Computed values

We ran r²SCAN on cobalt monosilicide (No. 198) (B20 structure, in shear on (001) along [110], other stresses relaxed) (remark: this method missed its lab check; the crystal gives way abruptly) and found that its ideal shear strength (first maximum of the true stress) is 23.4 GPa.
When a surface O atom (bonded to H and 2 Al, and to Zr of the adsorbate; level with the adsorbate-free surface's top heavy atom) beside the adsorbed product of the step O-H* + O-Zr(C5H5)(NMe2)2* → (O)2Zr(C5H5)(NMe2)* + HNMe2 (earlier: ZrCp(NMe2)3 binds at O-H and loses NMe2 as HNMe2) on hydroxylated α-Al2O3(0001) slab carrying 15.3 bridging OH groups per square nanometer of surface (coverage 0.73 per nm²) is calculated with PBEsol ΔSCF on r²SCAN+rVV10 geometries (remark: its lab check passed, but had no case like this; the product may have lower forms), the EB(O 1s) (adsorbate-free surface E_vac = 0, calibrated to one experimental line) is 536.10 eV and the ΔEB(O 1s) relative to the substrate line is 1.76 eV.
When Ni2Al3 (P-3m1) (D513 structure, in tension along [2-1-10], other stresses relaxed) is calculated with r²SCAN, the true stress in tension at 15% strain is 24.7 GPa.
We ran PBE0-D3(BJ)/SMD//B3LYP-D4 on the cleavage of the B–O bond in the borosilicate glass model cluster B(OH)2–OSi(OH)3 by aqueous F⁻ (1 further explicit water, etchant at 1 mol/L, associative path) (remark: this method missed its lab check; with so few waters the barrier may be far off) and found that its Gibbs energy of activation at 25 °C taken as the largest increase from the reactants or any preceding minimum is 81.4 kJ/mol and its log10 of the reaction rate per bond in 1/s from the Eyring equation at 25 °C with 1 M etchant is -1.5.
When an O vacancy with added Cl near the interface of amorphous La2O3 on amorphous SiO2 (1.8 Å into the amorphous La2O3 from interface 1) is calculated with HISS (remark: one site in one model; shallow levels aren't counted; includes a wider rearrangement of the stack), the q(EF = E_VBM), a-La2O3 is 1 e and the q at EF = E_CBM of amorphous La2O3 is -1 e.
We ran r²SCAN+rVV10 on Pca2₁ Hf0.5Zr0.5O2 with Ba on 6.25% and Ta on 12.5% of the cation sites (stress-free, one quasi-random Hf13Zr13Ta4Ba2O64 cell, uniform polarization reversal with oxygen crossing the cation planes, through Pbcm) and found that its average anion displacement during polarization switching, measured against the cations is 0.656 Å and its anion effective charge Z_eff averaged over its displacement is -2.07 e.
We ran r²SCAN+rVV10 on the etch step Cl2(g) → Cl (held as an anion, near the surface but with no covalent bond to it) + Cl (on the site's neighbour Si), with the surface's Si-Si parted, and Si-H formed (the first reaction of Cl2 near the Si-Si chain bond of (*Si)(*SiH)2SiH) on H-terminated Si(110) (one H per surface Si atom) (1.25 nm² cell) (remark: its k-points omit Γ, so the gap may be too wide; the path was followed in a higher electronic state) and found that its calculated thin-slab band gap including surface states with the products adsorbed is 0.61 eV.
When an iron-for-titanium substitution in rutile (titanium dioxide) (net spin 3 μB at charge +1 and 4 μB at charge 0) is calculated with HISS (remark: one charge is never the lowest (negative U); the spin is unsure; depends on the cell's size; such values missed their lab check), the vertical emission energy for radiative electron capture at charge state +1 is 2.33 eV.
When the band of the Hf-N stretch of N bonded to two C and Hf (mixed with the rock of CH3 bonded to C; 2 modes per cell) at the reacting site after the step Si-H* + Hf(NEtMe)4 → Si-Hf(NEtMe)3* + HNEtMe on H-saturated Si0.5Ge0.5(100)-(2×1) with one H per dimerized surface atom (1.2 nm² cell) is calculated with r²SCAN+rVV10 (remark: one random arrangement of the alloy; the product may have lower forms), the intensity-weighted mean harmonic frequency is 585 cm-1 and the ω_harm (D in place of H) is 509 cm-1.
When the overall reaction MoF5(g) + (39/4) SiH2Cl2(g) = MoSi2(s) + (5/4) SiF4(g) + (13/2) SiHCl3(g) + (13/2) H2(g) is calculated with r²SCAN+rVV10//rev-vdW-DF2 (remark: this method missed its lab check, putting depositions too far uphill), the electronic reaction energy ΔEr is -8.18 eV, the free energy change of the reaction at 200 °C, 1 bar of each gas is -9.35 eV, the free energy change of the reaction at 300 °C, 1 bar of each gas is -9.54 eV and the free energy change of the reaction at 400 °C, 1 bar of each gas is -9.75 eV.
When a magnesium-for-indium substitution next to the fluorine interstitial in bixbyite indium oxide (No. 206) (charge -1, spin 1/2, on the In site with 6 O at a mean 2.18 Å, about C1 symmetry, nucleus: In with 6 O at 2.12 to 2.25 Å, 3.52 Å from the atom with the most spin) is calculated with HSE06 (remark: a lower, rearranged state exists; the isotropic part lacks core polarization), the A(¹¹⁵In) principal value (smallest in magnitude) is -13.4 MHz, the intermediate-magnitude principal value of the ¹¹⁵In hyperfine tensor is -14.3 MHz and the largest-magnitude principal value of the ¹¹⁵In hyperfine tensor is -15.0 MHz.
We ran r²SCAN with HSE06 band edges on a platinum-for-aluminum substitution in Al3GaP4 (No. 215) (an ordered alloy, in the growth that favours it most, with chemical potentials relative to the elements of -1.29 eV for Pt and -0.95 eV for Al) (remark: not checked against measurements) and found that its formation energy at the VBM for charge state +2 is 1.91 eV, its formation energy at the VBM for charge state +1 is 2.10 eV, its formation energy at the VBM for charge state 0 is 2.84 eV, its formation energy at the VBM for charge state -1 is 4.11 eV, its formation energy at the VBM for charge state -2 is 6.16 eV and its energy of defect formation with the Fermi level at the gap centre is 2.84 eV.